Within transition-state theory on HSE06-D3(BJ)//r2SCAN+rVV10, the reaction N-H* + Mo(C6H6)2 → N-Mo(C6H6)(C6H6·H)* on AlN(0001) with a mixed 3:1 NH2:NH3 termination, one group on every top Al atom (cell footprint 1.00 nm², gas pressure set to 10 Pa) (remark: r2SCAN+rVV10 missed its lab check on sticking probabilities; a lower path may exist; an upper limit; the polar slab has an unscreened field; with estimated vibrations) is found to have a log10(k/s⁻¹) from the adsorbed state at 250 °C of -23.4.

Within HSE06-D3(BJ)//r2SCAN+rVV10 with a ωB97M-V cluster correction, the reaction Si-H* + MoO2Cl2 → Si-Cl* + MoHO2Cl (ligand's swap with surface hydrogen) on Si(100)-(2×1) with H-Si-Si-H surface dimers (1.18 nm² surface cell) (remark: not checked against measurements) is found to have a surface reaction barrier from the adsorbed reactant, E_act of 1.05 eV, a ΔE‡ measured from the infinitely separated reactants of 0.45 eV, a ΔE‡_rev (adsorbed products) of 0.76 eV and an effective energy barrier including the desorption step (largest climb from any state to any later state) of 1.05 eV.

gaseous Sb2 (name: diantimony) was studied in ωB97M-V//ωB97X-D3(BJ), where its Sb 5p character of the vertically ionized orbital equals 97 % and its root-mean-square radius of the orbital emptied on vertical ionisation equals 1.9 Å.

Within PBEsol on HSE06 geometries, interstitial H (charge +1; 1.2 Å into the amorphous SiO2 from the interface; nearest its centre are H at 0.0 Å, O at 1.0 Å and Si at 2.3 Å) in a stack of SiO2 on Si(110) (remark: atoms' shifts narrowly missed their lab check; one small model of the interface) is found to have a defect-induced initial-state O 1s CLS of a single atom at 3.4 Å from the centre of the defect of 0.90 eV and a defect-induced initial-state Si 2p CLS of a single atom at 3.7 Å from the centre of the defect of 0.44 eV.

Within PBE0-D3(BJ)//ωB97X-D3(BJ), dissociative electron attachment to gas-phase InCl2(NiPr2) forming NiPr2⁻ and InCl2 (remark: not checked against measurements) is found to have a thermochemical threshold at 0 K of 1.64 eV.

Within scalar-relativistic Hartree-Fock, a neutral N atom interacting with a neutral Sb atom in vacuum (lowest-lying state found, classical elastic scattering, repulsive part of the interaction, vs. relative kinetic energy) (remark: not checked against measurements) is found to have an elastic momentum-transfer cross section Qm at 100 eV of 3.12 Å², an elastic momentum-transfer cross section Qm at 300 eV of 1.76 Å², an elastic momentum-transfer cross section Qm at 1000 eV of 0.849 Å² and an elastic momentum-transfer cross section Qm at 3000 eV of 0.376 Å².

An O atom (bonded to 1 In and 2 Ga; 3.34 Å from the defect) at interstitial H (charge -1; as a hydroxyl; nearest metals Ga at 2.3 Å, In at 2.5 Å, In at 2.8 Å, In at 3.1 Å and In at 3.4 Å) in amorphous In-Ga-O with In:Ga = 1:1 was studied in LAK on r2SCAN geometries (remark: such values missed their lab check; a learned potential made the glass; metals trap two of the electrons, and in HSE06 such forms are almost never as stable as charge +1; includes a lasting rearrangement of the glass), where its C_Q (e²qQ/h) of ¹⁷O equals 5.48 MHz.

An inhibitor layer of benzotriazole (bound by benzotriazole + OH* → C6H4N3* + H2O) on methylated amorphous SiO2 with 2.8 Si-CH3/nm² and 1.4 OH/nm² (model of SiOCH) (1.45 nm² supercell) was studied in optB88-vdW//r2SCAN+rVV10 (remark: r2SCAN+rVV10 missed its lab check on layers' densities and losses; another form might fill its gaps; one patch of a glass that a learned potential made; the full layer is unfavourable at 200 °C and 100 Pa; the slab may have a lower form; this layer may not form), where its saturation coverage, until sites run out or further molecules gain over 0.5 eV less than the first equals 0.7 molecules per nm².

aqueous [AlCl2(OH)(H2O)3] (octahedral, singlet) was studied in ωB97M-V/SMD//B3LYP-D4 with no outer waters, where its IAO net charge q(Al) equals 1.22 e, its mean IAO charge of the coordinated chlorine atoms equals -0.57 e, its average H2O ligand charge (IAO) equals 0.19 e, its OH ligand charge (IAO) equals -0.64 e and its charge of the most positive hydrogen atom in the intrinsic atomic orbital basis equals 0.443 e.

Within HSE06 on r2SCAN+rVV10 geometries, a stack of WS2, MoS2 and WS2 (bottom to top) in AbA BaB AbA stacking (sites lettered from the bottom, anions in capitals, strained to a common lattice) (remark: not checked against measurements) is found to have a calculated bandgap of 1.53 eV.

The etch step *WO + *F → WOF(g) (the W is an adatom, and takes F from the terrace) on (110) surface of tungsten carrying 0.9 F per nm² on the terrace (1.13 nm² surface cell) was studied in r2SCAN+rVV10 (remark: not checked against measurements), where its E_act equals 1.06 eV and its barrier for the reverse step, starting from the adsorbed products equals 2.09 eV.

CF4 adsorbate on a clean TiO2(101) substrate (anatase phase) (coverage 0.86 × 10¹⁴ cm⁻², molecular state) was studied in r2SCAN+rVV10 (remark: not checked against measurements), where its adsorption energy E_ads (negative = exothermic) equals -0.33 eV.

Within DFT-PBEsol, grain boundary diffusion of S along the Σ5 (310)[001] symmetric tilt grain boundary in fcc Cu (remark: the same calculation in r2SCAN missed its lab check) is found to have an E_seg relative to the most stable bulk Cu site (negative = bound) of -0.93 eV.

Within scalar-relativistic Hartree-Fock, an isolated pair of neutral O and Ne atoms (lowest electronic state found, head-on collision, by centre-of-mass energy) (remark: not checked against measurements) is found to have a distance of closest approach at 1000 eV of 0.2804 Å and a distance of closest approach at 3000 eV of 0.1554 Å.

Within HISS, V_O in amorphous In-Ga-Zn-O (In:Ga:Zn = 3:1:1 at. ratio) (sample #4 (168 atoms), Fermi level at the CBM, relative to ½O2) (remark: a learned potential made the glass; not checked against measurements) is found to have a defect formation energy at the lowest-energy site, q = +2 of 2.90 eV and a defect formation energy at the lowest-energy site, q = 0 of 2.81 eV.

the reaction Al(N(CH3)2)(CH3)* → Al(N(CH3)2)* + CH3* on Al-terminated γ-TiAl(110) was studied in harmonic transition-state theory on rev-vdW-DF2 (remark: this method missed its lab check on barriers; only an estimate, as no saddle converged), where its base-10 logarithm of the forward reaction rate constant in s⁻¹ at 200 °C equals 2.9, its base-10 logarithm of the forward reaction rate constant in s⁻¹ at 300 °C equals 4.6, its base-10 logarithm of the forward reaction rate constant in s⁻¹ at 400 °C equals 5.8 and its base-10 logarithm of the per-site reverse rate constant in s⁻¹ at 300 °C and unit coverages equals 11.7.

Within r2SCAN with semicore states, the 84 O atoms in amorphous Ga-Zn-O with Ga:Zn = 1:2 (defect-free, melt-quenched sample 2) (remark: such values missed their lab check; a learned potential made the glass) is found to have an absolute oxygen-17 quadrupolar coupling C_Q averaged over all oxygen atoms of 3.68 MHz, a mean absolute ¹⁷O quadrupolar coupling constant C_Q over the 39 sites coordinated by 3 metal atoms of 4.84 MHz and a mean absolute ¹⁷O quadrupolar coupling constant C_Q over the 44 sites coordinated by 4 metal atoms of 2.63 MHz.

N_O at the 180° domain wall on (100) in polar orthorhombic ZrO2 (space group Pca2_1) (with the tetragonal pattern reversed and the polar layers in register, charge -1, defect at (0.25, 0.25, 0.25) of the non-polar parent's cell, 4-fold O site, one defect per 51 Å² of wall, wall moving with oxygen crossing the cation plane) was studied in HSE06 on r2SCAN+rVV10 geometries (remark: not checked against measurements; uncorrected for its images' field, which can attract the wall), where its domain-wall step barrier through the defect, easier direction equals 0.041 eV, its energy barrier for the domain wall to step through the defect in the harder direction equals 0.184 eV, its ΔE_barrier for the DW to pass the defect, overall, easier direction equals 0.250 eV and its Ea for domain-wall motion past the defect (overall, hard direction) equals 0.252 eV.

Within optB88-vdW//rev-vdW-DF2, TaH(CH3)3Cl* → Ta(CH3)3Cl* + H* on the Al-terminated Al3Ta(110) surface (remark: the same calculation in rev-vdW-DF2 missed its lab check) is found to have an activation barrier relative to the adsorbed reactant of 0.58 eV.

The reaction O-SiMe3* + Al2Me6 → O-Al2Me5* + SiMe4 (inhibitor's displacement; following O-H* + SiMe3(NMe2) → O-SiMe3* + HNMe2; the grafted Si is bonded to one O of the surface) on hydroxylated α-Al2O3(0001) with 15.3 bridging OH/nm² (1.37 nm² surface cell) was studied in r2SCAN+rVV10 (remark: not checked against measurements), where its adsorption energy of the reactant before it reacts (negative values mean binding) equals -0.75 eV and its reaction energy ΔE, separated reactants → separated products, at the most favorable site found equals -1.00 eV.

the gas-phase dissociation GaH3(py) → GaH3 + pyridine (py: pyridine) was studied in PBE0-D3(BJ)//ωB97X-D3(BJ) (remark: not checked against measurements), where its ΔE_diss(0 K) equals 0.96 eV.

Within DLPNO-CCSD(T)/CBS//B3LYP-D4 plus ωB97M-V/SMD solvation, the aqueous cleavage of the Si-O bond of SiF3-OSi(OH)3 (a cluster model of SiO2) by acid hydrolysis with H3O⁺ (3 further explicit waters, etchant at 1 mol/L, associative path) (remark: this method missed its lab check; probably too high, as the hydronium must stay beside the bond) is found to have a ΔG(INT3, adduct) vs. separated reactants at 25 °C of 71.9 kJ mol⁻¹, a Gibbs free energy change at 25 °C on going from the separated reactants to transition state 4 (breaking of the Si-O bond) of 75.6 kJ mol⁻¹ and a Gibbs free energy of the product complex relative to the separated reactants at 25 °C of 55.9 kJ mol⁻¹.

the chlorine-on-oxygen substitutional defect in amorphous indium-gallium-zinc oxide (In:Ga:Zn molar ratio of 1:3:2) (relative to half a molecule each of Cl2 and O2, electron chemical potential at the CBM, O site with original nearest neighbours Ga at 1.84, 1.85 Å and Zn at 1.99 Å) was studied in HISS (remark: a learned potential made the glass; not checked against measurements; one site in one model; includes a lasting rearrangement of the glass), where its formation energy at charge -1 equals 2.69 eV.

Within DFT (r2SCAN), the SnS monolayer (SnS structure type) (at +2% strain along the zigzag axis with the other axis held, in a form with the cell's two metals shifted opposite ways, on the polar form's lattice) (remark: not checked against measurements) is found to have an energy referenced to the polar state of 97.19 meV per 4-atom cell.

Within rev-vdW-DF2//r2SCAN+rVV10, the reaction Ga* + 3 F* + Ga(NMe2)3(g) → Ga vacancy + GaF2(NMe2)(g) + GaF(NMe2)2(g) at a top Ga atom (originally bonded to 3 F and 2 O) on fluorine-passivated β-Ga2O3(010) with 11.6 fluorine atoms per nm² (1.37 nm² surface cell) (remark: r2SCAN+rVV10 missed its lab check on which materials etch; the surface is metastable, as it has a lower form) is found to have a ΔE_rxn per atom removed (overall reaction) of 3.48 eV.

Dichlorobis(cyclopentadienyl)hafnium adsorbed on a full inhibitor layer of acetic acid (bound by AcOH + OH* → C2H3O2* + H2O; 6.7 per nm²) on amorphous HfO2 film surface with an areal OH density of 6.7/nm² (cell footprint 1.19 nm², gas pressure set to 10 Pa) was studied in transition-state theory on optB88-vdW//r2SCAN+rVV10 (remark: not checked against measurements; one patch of a glass that a learned potential made; with estimated vibrations), where its common logarithm of the fraction of sites occupied by the intact molecule at equilibrium at 250 °C, disregarding reactions equals -3.7.

gaseous Al2Cl6 (name: aluminium trichloride dimer) was studied in ωB97X-D3(BJ), where its distance between the Al atoms equals 3.129 Å and its smallest Al–Cl separation equals 2.072 Å.

gaseous SiCl3(NCO) (name: trichloro(isocyanato)silane) was studied in ωB97X-D3(BJ), where its zero-point vibrational energy equals 0.545 eV and its highest harmonic frequency equals 2397 cm⁻¹.

Within B2GP-PLYP-D3(BJ)//ωB97X-D3(BJ), the gas-phase dissociation IrCp(CO)(PH3) → IrCp(PH3) + CO (remark: not checked against measurements) is found to have a ΔE_diss(0 K) of 3.38 eV.

gaseous SnMe3(Me-amd)⁺ (doublet, cation of: (N,N'-dimethylacetamidinato)trimethyltin) was studied in ωB97X-D3(BJ), where its Sn partial atomic charge (Hirshfeld) equals 0.61 e, its Hirshfeld charge q of the least positively charged methyl ligand equals -0.06 e, its maximum Hirshfeld charge on a single methyl ligand equals -0.05 e, its Hirshfeld charge on the N,N'-dimethylacetamidinato ligand equals 0.55 e, its spin population (Hirshfeld) of the tin atom equals 0.01 and its unpaired spin population on each methyl ligand from Hirshfeld analysis equals 0.

S diffusing interstitially in Ir (iridium) [Fm-3m] (rate-limiting transition state for 3D diffusion, S adjacent to 4 Ir) was studied in DFT (r2SCAN), where its d_min(S-Ir) equals 2.02 Å, its S offset from the nearest ideal Ir position equals 1.58 Å and its jump length λ of the sulfur atom equals 1.67 Å.

Within B3LYP-D4/C-PCM, the second transition state in the aqueous cleavage of the Si-Sb bond of SiH2(OH)-SbH2 (a cluster model of antimony-doped silicon) by HF (3 further explicit waters, etchant at 1 mol/L, associative path; at this point: Si-Sb breaks) is found to have a Si-Sb bond distance (bond to the leaving group) of 3.742 Å and a magnitude of the imaginary wavenumber of 38 cm⁻¹.